At the harmonic transition-state theory on optB88-vdW//rev-vdW-DF2 level, C2H4* → 2 CH2* on Si-terminated TaSi2(10-12) (remark: the same calculation in rev-vdW-DF2 missed its lab check on barriers; the surface itself rearranges) shows a log10(k1/s⁻¹), forward step, T = 200 °C of 4.1, a log10(k1/s⁻¹), forward step, T = 300 °C of 5.8, a log10(k1/s⁻¹), forward step, T = 400 °C of 6.9, a log₁₀(k_−1/s⁻¹), reverse step, per site with θ = 1 for each reacting adsorbate, T = 300 °C of 2.0 and a log10 of the reactive uptake coefficient per gas-surface collision at T = 300 °C of -3.1.
At the harmonic transition-state theory on RPBE//rev-vdW-DF2 level, the reaction RuO(dmbd)* → RuO* + dmbd* on Ru(10-15) (dmbd: 2,3-dimethylbutadiene) shows a log10(k1/s⁻¹), forward step, T = 200 °C of 10.1, a log10(k1/s⁻¹), forward step, T = 300 °C of 10.6, a log10(k1/s⁻¹), forward step, T = 400 °C of 11.0 and a log₁₀(k_−1/s⁻¹), reverse step, per site with θ = 1 for each reacting adsorbate, T = 300 °C of 4.2.
According to harmonic transition-state theory on rev-vdW-DF2, the step Sc(CH3C(O)CHC(CH2)O)* → Sc* + CH3C(O)CHC(CH2)O* on the Al/Sc-terminated Al3Sc(111) surface (remark: this method missed its lab check on barriers; the saddle has no imaginary mode on a rigid slab; DFT didn't follow the whole path) has a log10(k1/s⁻¹), forward step, T = 200 °C of -7.9, a log10(k1/s⁻¹), forward step, T = 300 °C of -4.3, a log10(k1/s⁻¹), forward step, T = 400 °C of -1.9 and a log₁₀(k_−1/s⁻¹), reverse step, per site with θ = 1 for each reacting adsorbate, T = 300 °C of 7.3.
According to harmonic transition-state theory on r2SCAN+rVV10//rev-vdW-DF2, cleavage of hydrogen from surface-bound SiHI, with SiI and H both staying adsorbed, on C54-TiSi2(111) terminated by silicon (remark: the same calculation in rev-vdW-DF2 missed its lab check on barriers) has a log10(k1/s⁻¹), forward step, T = 200 °C of 7.9, a log10(k1/s⁻¹), forward step, T = 300 °C of 8.8, a log10(k1/s⁻¹), forward step, T = 400 °C of 9.4 and a log₁₀(k_−1/s⁻¹), reverse step, per site with θ = 1 for each reacting adsorbate, T = 300 °C of 9.5.
According to harmonic transition-state theory on optB88-vdW//rev-vdW-DF2, the reaction Al(Cp)* → Al* + (Cp)* on Al/Ir-terminated IrAl(110) (remark: the same calculation in rev-vdW-DF2 missed its lab check on barriers) has a log10(k1/s⁻¹), forward step, T = 200 °C of -0.4, a log10(k1/s⁻¹), forward step, T = 300 °C of 1.7, a log10(k1/s⁻¹), forward step, T = 400 °C of 3.3, a log₁₀(k_−1/s⁻¹), reverse step, per site with θ = 1 for each reacting adsorbate, T = 300 °C of 7.9 and a log10 of the reactive uptake coefficient per gas-surface collision at T = 300 °C of 0.0.
At the harmonic transition-state theory on rev-vdW-DF2 level, MoO2F(ads) → MoOF(ads) + O(ads) on the Mo(111) surface (remark: this method missed its lab check on barriers) shows a log10(k1/s⁻¹), forward step, T = 200 °C of 2.9, a log10(k1/s⁻¹), forward step, T = 300 °C of 4.7, a log10(k1/s⁻¹), forward step, T = 400 °C of 6.0 and a log₁₀(k_−1/s⁻¹), reverse step, per site with θ = 1 for each reacting adsorbate, T = 300 °C of 8.0.
At the harmonic transition-state theory on RPBE//rev-vdW-DF2 level, SiCl2CH2CHCH2* → CH2CHCH2* + SiCl2* over the Si-terminated (011) facet of IrSi (b < a < c) shows a log10(k1/s⁻¹), forward step, T = 200 °C of 5.1, a log10(k1/s⁻¹), forward step, T = 300 °C of 6.6, a log10(k1/s⁻¹), forward step, T = 400 °C of 7.7 and a log₁₀(k_−1/s⁻¹), reverse step, per site with θ = 1 for each reacting adsorbate, T = 300 °C of 3.6.
According to harmonic transition-state theory on RPBE//rev-vdW-DF2, SiH3SiH2SiH2* dissociation to SiH2SiH2* + SiH3* on Mo5Si3(110)-Si (remark: a bond is so stretched that an adsorbate may be little more than its pieces) has a log10(k1/s⁻¹), forward step, T = 200 °C of 8.9, a log10(k1/s⁻¹), forward step, T = 300 °C of 9.5 and a log10(k1/s⁻¹), forward step, T = 400 °C of 9.9.
According to harmonic transition-state theory on RPBE//rev-vdW-DF2, the surface reaction CH3CH2CH2C_ads → CH3CH2CHC_ads + H_ads on NiSi(111), Ni/Si termination has a log10(k1/s⁻¹), forward step, T = 200 °C of 4.8, a log10(k1/s⁻¹), forward step, T = 300 °C of 6.2, a log10(k1/s⁻¹), forward step, T = 400 °C of 7.2 and a log₁₀(k_−1/s⁻¹), reverse step, per site with θ = 1 for each reacting adsorbate, T = 300 °C of 4.4.
At the harmonic transition-state theory on RPBE//rev-vdW-DF2 level, CH3N(C)CH2CN(CH)CH3* → CH3N(C)CH2C* + CH3NCH* on Ni(111) shows a log10(k1/s⁻¹), forward step, T = 200 °C of 7.7, a log10(k1/s⁻¹), forward step, T = 300 °C of 8.6, a log10(k1/s⁻¹), forward step, T = 400 °C of 9.3 and a log₁₀(k_−1/s⁻¹), reverse step, per site with θ = 1 for each reacting adsorbate, T = 300 °C of 0.1.
At the harmonic transition-state theory on rev-vdW-DF2 level, the reaction Al(CH3)Cl* → AlCl* + CH3* on Al/Co-terminated CoAl(110) (remark: this method missed its lab check on barriers) shows a log10(k1/s⁻¹), forward step, T = 200 °C of 8.3, a log10(k1/s⁻¹), forward step, T = 300 °C of 8.8, a log10(k1/s⁻¹), forward step, T = 400 °C of 9.2 and a log₁₀(k_−1/s⁻¹), reverse step, per site with θ = 1 for each reacting adsorbate, T = 300 °C of 7.2.
According to harmonic transition-state theory on RPBE//rev-vdW-DF2, the reaction CCO* → C2* + O* on Rh(111) precovered with 7.9 O per nm² (1.01 nm² cell) (remark: the layer rearranges into a higher form than its reference, and a lower one may exist; the search may have missed a lower arrangement of the layer) has a log10(k1/s⁻¹), forward step, T = 200 °C of -30.5, a log10(k1/s⁻¹), forward step, T = 300 °C of -23.2, a log10(k1/s⁻¹), forward step, T = 400 °C of -18.0 and a log₁₀(k_−1/s⁻¹), reverse step, per site with θ = 1 for each reacting adsorbate, T = 300 °C of 6.2.
At the harmonic transition-state theory on r2SCAN+rVV10//rev-vdW-DF2 level, the reaction Al(CH3)2ClF* + TaF4* → Ta(CH3)F4* + Al(CH3)ClF* on Al-terminated Al3Ta(110) (remark: the same calculation in rev-vdW-DF2 missed its lab check on barriers; the saddle is only one stage's, and another may be higher; the barrier may be too low, as DFT didn't follow the whole path; DFT didn't follow the whole path) shows a log10(kf/s⁻¹) at 200 °C, per site at unit coverages of 2.2, a log10(kf/s⁻¹) at 300 °C, per site at unit coverages of 3.7, a log10(kf/s⁻¹) at 400 °C, per site at unit coverages of 4.8 and a log₁₀(k_−1/s⁻¹), reverse step, per site with θ = 1 for each reacting adsorbate, T = 300 °C of 2.3.
According to harmonic transition-state theory on optB88-vdW//rev-vdW-DF2, SiCl(CH3)3* → SiCl(CH3)2* + CH3* on Ir(111) (remark: the same calculation in rev-vdW-DF2 missed its lab check on barriers; a lower path, on which other bonds change too, may exist) has a log10(k1/s⁻¹), forward step, T = 200 °C of -2.8, a log10(k1/s⁻¹), forward step, T = 300 °C of -0.3, a log10(k1/s⁻¹), forward step, T = 400 °C of 1.4, a log₁₀(k_−1/s⁻¹), reverse step, per site with θ = 1 for each reacting adsorbate, T = 300 °C of -8.8 and a log10 of the reactive uptake coefficient per gas-surface collision at T = 300 °C of -10.4.
According to harmonic transition-state theory on r2SCAN+rVV10//rev-vdW-DF2, the SiClN(CH3)2* → SiN(CH3)2* + Cl* step on the Si-terminated PtSi(011) slab (axes b < a < c) (remark: the same calculation in rev-vdW-DF2 missed its lab check on barriers) has a log10(k1/s⁻¹), forward step, T = 200 °C of 4.7, a log10(k1/s⁻¹), forward step, T = 300 °C of 6.3, a log10(k1/s⁻¹), forward step, T = 400 °C of 7.5 and a log₁₀(k_−1/s⁻¹), reverse step, per site with θ = 1 for each reacting adsorbate, T = 300 °C of 4.4.
According to harmonic transition-state theory on rev-vdW-DF2, the reaction CHCHCHCHCHO* + O* → CHCHCHCCHO* + OH* on the Cu(111) surface (remark: this method missed its lab check on barriers) has a log10(kf/s⁻¹) at 200 °C, per site at unit coverages of 4.5, a log10(kf/s⁻¹) at 300 °C, per site at unit coverages of 6.1, a log10(kf/s⁻¹) at 400 °C, per site at unit coverages of 7.1 and a log₁₀(k_−1/s⁻¹), reverse step, per site with θ = 1 for each reacting adsorbate, T = 300 °C of 4.9.